Calculated properties

Al(CH₃)* + H* → Al* + CH₄* on Al/Sc-terminated Al₃Sc(111) / rev-vdW-DF2 / Al-C distance in the transition state (breaking bond): 2.16 Å / C-H distance in the transition state (forming bond): 1.54 Å / magnitude of the transition state's imaginary frequency (rigid slab): 1350 cm-1 / zero-point correction to the forward barrier: -0.05 eV
Al(CH₃)₃Cl + Rh(CO)₂ → Al(CH₃)₂Cl + Rh(CH₃)(CO)₂ reaction with all species adsorbed on Al/Rh-terminated RhAl(110) / rev-vdW-DF2 / Al-C distance in the transition state (breaking bond): 3.50 Å / C-Rh distance in the transition state (forming bond): 2.14 Å / magnitude of the transition state's imaginary frequency (rigid slab): 62 cm-1 / net Bader charge on the adsorbate in the transition state: -1.12 e / zero-point correction to the forward barrier: 0.00 eV
reaction Al(iPr-amd)(CH3)2* → Al(iPr-amd)(CH3)* + CH3* on Al/Co-terminated CoAl(110), iPr-amd: N,N'-diisopropylacetamidinate / rev-vdW-DF2 / Al-C distance in the transition state (breaking bond): 2.45 Å / magnitude of the transition state's imaginary frequency (rigid slab): 14 cm-1 / net Bader charge on the adsorbate in the transition state: -0.12 e / zero-point correction to the forward barrier: -0.01 eV
reaction Al(CH3CH(CH2)CH3)3Cl* + Ti(N(CH3)2)2Cl* → Ti(CH3CH(CH2)CH3)(N(CH3)2)2Cl* + Al(CH3CH(CH2)CH3)2Cl* on Al-terminated γ-TiAl(110) / rev-vdW-DF2 / Al-C distance in the transition state (breaking bond): 2.38 Å / C-Ti distance in the transition state (forming bond): 2.46 Å / magnitude of the transition state's imaginary frequency (rigid slab): 216 cm-1 / net Bader charge on the adsorbate in the transition state: -1.32 e / zero-point correction to the forward barrier: 0.02 eV
reaction Al(N(CH3)2)(Cp)* → Al(N(CH3)2)* + (Cp)* on Al-terminated θ-CuAl2(001) / rev-vdW-DF2 / Al-C distance in the transition state (breaking bond): 2.63 Å / magnitude of the transition state's imaginary frequency (rigid slab): 24 cm-1 / net Bader charge on the adsorbate in the transition state: -0.71 e / zero-point correction to the forward barrier: -0.03 eV
the reaction Al(CH3)2F* → Al(CH3)F* + CH3* on Rh(111) / rev-vdW-DF2 / Al-C distance in the transition state (breaking bond): 2.46 Å / magnitude of the transition state's imaginary frequency (rigid slab): 62 cm-1 / net Bader charge on the adsorbate in the transition state: 0.77 e / zero-point correction to the forward barrier: -0.01 eV
fragmentation of adsorbed AlH(CH₃)Br into AlHBr and CH₃ adspecies on Al-terminated Al₃Ti(110) / rev-vdW-DF2 (remark: the saddle is mainly another motion than the bond's breaking) / Al-C distance in the transition state (breaking bond): 2.29 Å / magnitude of the transition state's imaginary frequency (rigid slab): 118 cm-1 / net Bader charge on the adsorbate in the transition state: -1.11 e / zero-point correction to the forward barrier: -0.03 eV
scission of surface-bound Al(CH₃)₂Br into surface-bound Al(CH₃)Br and CH₃ on Mo(111) / rev-vdW-DF2 / Al-C distance in the transition state (breaking bond): 2.70 Å / magnitude of the transition state's imaginary frequency (rigid slab): 28 cm-1 / net Bader charge on the adsorbate in the transition state: -0.49 e / zero-point correction to the forward barrier: -0.03 eV